1. amorphous SiO₂ with 4.1×10¹⁴ OH/cm², reaction O-[C3H9Si]* + Mo(MeCp)(CO)2(NO) → O-Mo(CO)2(NO)* + [C3H9Si]MeCp (Mo(MeCp)(CO)2(NO) = dicarbonyl(methylcyclopentadienyl)(nitrosyl)molybdenum) at a full inhibitor layer of (dimethylamino)trimethylsilane (bound by SiMe3(NMe2) + H* → SiC3H9* + C2H7N; 2.8 per nm²), less one molecule per cell,, in-plane cell area 1.45 nm²: ωB97M-V//r²SCAN+rVV10 (remark: not checked against measurements; a higher saddle may lie on the way; an unconfirmed saddle; one patch of a glass that a learned potential made; the slab has a lower form) transition-state energy (relative to the separated reactants) 2.91 eV, activation barrier (from the adsorbed state) 3.70 eV